Crystal & Case & Functional & Remark & Initial-state O 1s binding-energy shift (relative to its element's mean in the defect-free film) [eV] & Initial-state O 1s binding-energy shift (relative to the same atom without the defect) [eV] \\
\hline
amorphous InGaZnO4 & O atom (bonded to 1 In, 1 Ga and 2 Zn; 3.23 Å from the defect) at interstitial H (charge -1; as a hydroxyl; nearest metals Ga at 2.4 Å, Ga at 2.5 Å, Zn at 2.8 Å, Ga at 2.9 Å and Ga at 3.1 Å) & r2SCAN & not checked against measurements; a learned potential made the glass; metals trap two of the electrons, and in HSE06 such forms are almost never as stable as charge +1; without the cell's charged background, about 0.2 eV higher per unit of positive charge; with the core hole its sign may differ & -0.27 & -0.30 \\